At the DFT-PBEsol level, cation-codoped polar orthorhombic HfO₂ containing Si (6.25% of cation sites) and Sn (6.25% of cation sites) (fully relaxed, one Hf₂₈Si₂Sn₂O₆₄ special quasirandom structure (SQS), single-domain, x_1 along the long axis and x_3 along P, with P referenced to fluorite) (remark: not checked against measurements; the polar phase is strongly distorted; uncertain, as one strain is very soft) shows a d33 of -10.7 pm/V, a d31 of -21.7 pm/V, a d32 of 3.2 pm/V, a d15 of -37.2 pm/V and a d24 of 18.8 pm/V.

According to r²SCAN+rVV10, wurtzite-type AlN with strontium substituted on 25% and germanium on 25% of the cation sites (fully relaxed, single Al₂₄Sr₁₂Ge₁₂N₄₈ SQS, single domain) (remark: this method missed its lab check) has a d33 of 4.3 pm/V, a d31 of -2.1 pm/V, a d15 of -3.5 pm/V and a film piezoelectric modulus d33,f under substrate clamping, along c of 2.90 pm/V.

According to DFT-HSE06, polar orthorhombic (Pca21) Hf0.75Zr0.25O2 with Gd on 6.25% of the cation sites and compensating vacancies on 1.56% of the O sites (stress-free, one quasi-random Hf23Zr7Gd2O63 cell, single domain, axis 1 the long one and 3 along the polarization as counted from fluorite) (remark: not checked against measurements) has a d33 of -1.7 pm/V, a d31 of -3.4 pm/V, a d32 of -1.9 pm/V, a d15 of -3.6 pm/V, a d24 of 6.0 pm/V and a film piezoelectric modulus d33,f under substrate clamping, along c of -3.22 pm/V.

At the DFT-r2SCAN level, Na-doped polar orthorhombic Hf₀.₅Zr₀.₅O₂ (Pca2₁) with Na on 6.25% of cation sites and charge-compensating vacancies on 4.69% of O sites (fully relaxed, one Hf₁₅Zr₁₅Na₂O₆₁ special quasirandom structure (SQS), single-domain, x_1 along the long axis and x_3 along P, with P referenced to fluorite) (remark: not checked against measurements) shows a d33 of -0.5 pm/V, a d31 of 6.5 pm/V, a d32 of -6.7 pm/V, a d15 of 5.0 pm/V, a d24 of 12.6 pm/V and a film piezoelectric modulus d33,f under substrate clamping, along c of -1.07 pm/V.